| formula | symmetry | system | functional | remark | result |
|---|---|---|---|---|---|
| CoPdNi2Ge4 | Pm | - | LDA | doubtful: the average over energy may be far from the value at the Fermi level itself, and can even change the other way | mean density of states in a window of roughly ±0.2 eV centred on EF 0.320 states/eV per atom |
| rubidium fluorosilicate | Fm-3m, no. 225 | -0.5% [111] uniaxial strain | vdW-DF | - | cell volume per atom 17 Å^3/atom |
| antifluorite K2PtCl6 | Fm-3m | - | TPSS | - | calculated band gap Eg 2.1 eV |
| SnSiO4 | C2, no. 5 | +1.5% [010] uniaxial strain | MACE-MPA-0 (machine-learned potential) | - | ΔE vs. the undeformed cell 0.498 meV/atom; uniaxial stress σ (positive in tension) 0.583 GPa |